With HSE06 on r2SCAN geometries, we obtain for a Zn atom (neighbours O at 1.90, 1.93, 1.99 and 2.00 Å; nearest metal Zn at 2.74 Å; 4.1 Å from the defect) at an O vacancy holding one H (charge 0; as H on metal; the missing O was bonded to 1 Ga and 3 Zn; nearest metals Ga at 1.7 Å, Zn at 2.0 Å, Zn at 2.0 Å, Zn at 2.2 Å and Zn at 3.1 Å) in amorphous Ga-Zn-O with Ga:Zn = 1:5 (remark: not checked against measurements; a learned potential made the glass; the isotropic part lacks core polarization; this form is never the stable one in HSE06) an isotropic ⁶⁷Zn hyperfine coupling of 10.5 MHz, a principal ⁶⁷Zn hyperfine value (smallest in size) of 9.8 MHz, a principal ⁶⁷Zn hyperfine value (middle in size) of 10.0 MHz and a principal ⁶⁷Zn hyperfine value (largest in size) of 11.7 MHz.
With HSE06-D3(BJ)//r2SCAN+rVV10, we obtain for the etch step (*Si)2(*SiH)GeH + H(g) → (*Si)(*SiH)GeH2 + *Si• (H• breaking the Ge-Si back bond, from the Ge side; Ge in place of the reacting Si atom) on Si(100)-(2×1) passivated with one H per dimer atom (two per dimer) (A = 1.18 nm² per surface cell) (remark: not checked against measurements) a reaction energy (from the separated reactants to the product) of -0.78 eV.
Calculations on wurtzite-structure AlN with 25% of its cation sites occupied by Yb (cell and ions relaxed to zero stress, one Al36Yb12N48 SQS cell, single ferroelectric domain) with r2SCAN+rVV10 (remark: not checked against measurements) yield an elastic constant C11 of 303 GPa, an elastic constant C12 of 140 GPa, an elastic constant C13 of 124 GPa, an elastic constant C33 of 261 GPa and an elastic constant C44 of 94 GPa.
With B2GP-PLYP-D3(BJ)//ωB97X-D3(BJ), we obtain for the gas-phase dissociation HfCpBr2 → HfBr2 + Cp (remark: not checked against measurements) a bond dissociation energy at 0 K of 4.84 eV.